First-principles data

| Formula | Symmetry | Functional | Remark | ΔHf [eV atom⁻¹] |
|---|---|---|---|---|
| tetragonal Au5NiAs | P4/mmm, no. 123 | DFT-HSE06 | - | 0.21 |
| monoclinic Sr2SiH8 | C2/m, no. 12 | DFT-PBEsol | - | -0.25 |
| rhombohedral Ge3Bi2Se3Te3 | R3m, no. 160 | DFT (LDA) | doubtful: it includes the strain energy of another functional's geometry | -0.21 |
| tetragonal Sr4CdS5 | I4/mmm, no. 139 | PET-OMat-S (machine-learned potential) | - | -1.79 |
| cubic Ba2IrZnSe6 | Fm-3m, no. 225 | DFT-r2SCAN | - | -0.90 |
| Na2Te5 | C2/m | DFT-r2SCAN | - | -0.47 |
| Ba3ZnO4 | R-3c | MACE-MPA-0 (machine-learned potential) | - | -2.36 |
| monoclinic Au2CuIn2 | C2/m, no. 12 | PET-OMat-S (machine-learned potential) | doubtful: it relaxed to a cell whose proportions differ from the given one's by over 8% | 0.00 |
| tetragonal Ca2MgAuN | P4/mmm, no. 123 | optB86b-vdW | - | -0.81 |
| tetragonal Na2NiCl5 | I4mm, no. 107 | DFT-PBEsol | doubtful: it relaxed to a cell whose proportions differ from the given one's by over 8% | -1.13 |
| cubic TiRuFeGe | F-43m, no. 216 | MACE-MPA-0 (machine-learned potential) | - | -0.53 |
| trigonal CsMnVF6 | P312, no. 149 | DFT-PBEsol | - | -2.62 |
| trigonal Pb6Se5Te | P-3m1, no. 164 | DFT-HSE06 | doubtful: it includes the strain energy of another functional's geometry | -0.58 |
| monoclinic La5Si4 | C2/m, no. 12 | DFT-PBEsol | - | -0.70 |
| tetragonal Cr2NiGe | P4/mmm, no. 123 | DFT-PBEsol | - | -0.05 |
| tetragonal MnPd8 | I4/mmm, no. 139 | PET-OMat-S (machine-learned potential) | - | -0.13 |